DFT results

formula, space group, system, theory, result
AgS2, #205, -, r2SCAN, smallest principal plasma frequency ħω_p 4.48 eV; flat-surface absorptance averaged over the solar spectrum 50 %; light transmittance τv of a layer of thickness 200 nm under daylight illumination 15 %
SrCa2Hg2, #139, "wavelength: 532, thickness: 10", PBEsol, "smallest principal plasma frequency ħω_p 3.49 eV; reflectance at 532 nm 62 %; plasmonic quality factor −ε1/ε2 at 532 nm 0.92; lightness in CIE L*a*b* colour space 83; a* 1; b* color value (+ yellow, − blue) 0.00"
Li3Sn, #225, -, r2SCAN, smallest principal plasma frequency ħω_p 5.86 eV; flat-surface absorptance averaged over the solar spectrum 33 %; plasmonic quality factor −ε1/ε2 at 555 nm 0.00; reflectance at 555 nm 3 %; light transmittance τv of a layer of thickness 10 nm under daylight illumination 90 %; polarization-dependent reflectance difference (555 nm) 0 points
KInCl, P4/nmm, -, r2SCAN+rVV10, smallest principal plasma frequency ħω_p 0.39 eV; flat-surface absorptance averaged over the solar spectrum 37 %; plasmonic quality factor −ε1/ε2 at 633 nm 5.08; reflectance at 633 nm 65 %
SrTl3, #221, "wavelength: 532, thickness: 10", PBEsol, smallest principal plasma frequency ħω_p 7.21 eV; ratio of the second-largest to the largest principal plasma energy 1; reflectance at 532 nm 82 %; plasmonic quality factor −ε1/ε2 at 532 nm 2.45; lightness in CIE L*a*b* colour space 93; a* -1
CaCu4P2, R-3m, -, r2SCAN+rVV10, smallest principal plasma frequency ħω_p 2.88 eV; flat-surface absorptance averaged over the solar spectrum 56 %; plasmonic quality factor −ε1/ε2 at 633 nm 0.00; reflectance at 633 nm 46 %
SrNiP, #194, "wavelength: 633, thickness: 10", r2SCAN, "smallest principal plasma frequency ħω_p 0.81 eV; reflectance at 633 nm 50 %; plasmonic quality factor −ε1/ε2 at 633 nm 0.06; lightness in CIE L*a*b* colour space 77; a* -10; b* color value (+ yellow, − blue) 19"
CsNa2MgP, #129, -, r2SCAN+rVV10, smallest principal plasma frequency ħω_p 0.36 eV; flat-surface absorptance averaged over the solar spectrum 52 %; plasmonic quality factor −ε1/ε2 at 633 nm 1.01; reflectance at 633 nm 35 %; light transmittance τv of a layer of thickness 10 nm under daylight illumination 85 %; polarization-dependent reflectance difference (633 nm) 57 points